Calculated properties

* AlMgCsSe₃ [Cmcm, orthorhombic]: r2SCAN+rVV10 net magnetic moment μ 0.00 μB per atom
* MgCN2 [R-3m]: hybrid DFT (HSE06) computed minimum direct band gap 5.92 eV
* NbMgNa₃O₅ [C2/m, monoclinic]: hybrid DFT (HSE06) computed minimum direct band gap 5.10 eV
* Hg₆I₅Cl [P3m1, trigonal]: hybrid DFT (HSE06) computed band gap 1.54 eV
* NiMn₃Si₄ [R3, rhombohedral], no spin: DFT (r2SCAN) ρ_calc 6.30 g/cm^3, cohesive energy 4.41 eV atom⁻¹, D(E_F) 0.806 per eV per atom
* Ba₂TcO₅H₂ [P2/m, monoclinic]: DFT (r2SCAN) largest site-resolved magnetic moment 1.53 μB, saturation magnetic polarisation J_s 0.00 T, FM stabilisation energy against the most favourable competing order -189 meV per magnetic atom
* nitratine (NaNO3) [R-3c]: hybrid DFT (HSE06) computed band gap 5.16 eV
* ClF·HF [P2₁, monoclinic]: r2SCAN+D4 ρ_calc 1.66 g/cm^3, formation energy with respect to competing phases 84 meV per atom